Computed values

crystal	space group	method	result
PdPtTe<sub>3</sub>	R-3m, rhombohedral	vdW-DF3-opt2	theoretical density 9.50 g/cm³; signed distance to the hull of all other phases (positive above) 8 meV per atom; density of states at the Fermi energy 0.36 per eV per atom
MoBr2Cl	Pmmn	r²SCAN+rVV10	theoretical density 4.42 g/cm³; cohesive energy 3.50 eV per atom
YbBi2	Cmcm	r2SCAN	theoretical density 10.92 g/cm³; signed distance to the hull of all other phases (positive above) -8 meV per atom; cohesive energy 2.81 eV per atom; density of states at the Fermi energy 0.54 per eV per atom
Ru<sub>2</sub>OsCu	P-6m2, hexagonal	r2SCAN	theoretical density 14.22 g/cm³; signed distance to the hull of all other phases (positive above) 45 meV per atom; cohesive energy 6.11 eV per atom; density of states at the Fermi energy 0.63 per eV per atom